Computed values

Compound; Space group; System; Method; Volume [Å³/atom]
TiZrCN; P4/mmm; -1.5% uniaxial strain along [100]; PBEsol; 11